Computed values

single Al adatom on the Al_0.75Ir_0.25 surface alloy on Al(111) (alloyed in the top layer only) by r²SCAN+rVV10 (remark: this method missed its lab check on metal adatoms; a lower site may have been missed; the added element's arrangement is assumed; one such structure, met by chance) => adsorption energy from the free atom, once it has entered or rearranged the surface -5.157 eV
lone Pt adatom on Pt(111) precovered with 0.25 ML of Cl by DFT-PBEsol (remark: the same calculation in r2SCAN+rVV10 missed its lab check on metal adatoms; the clean slab's structure differs between functionals; the added element's arrangement is assumed; one such structure, met by chance) => adsorption energy from the free atom, once it has entered or rearranged the surface -6.265 eV